First-principles data

Sr$_2$Ca$_2$Mg (space group I4/mmm, no. 139), (110) slab, slab thickness = 5.9 Å by DFT (PBEsol) → work function φ 2.66 eV
Rb2K4SbBi (space group P-6m2) by DFT-LDA → shear modulus (VRH average) 6.07 GPa, E$_{Hill}$ 15.97 GPa, C$_{11}$ 26.00 GPa, C$_{12}$ 15.09 GPa, C$_{13}$ 3.55 GPa